At the HSE06 level, MgAgInS3 in Cm shows a theoretical band gap of 1.77 eV.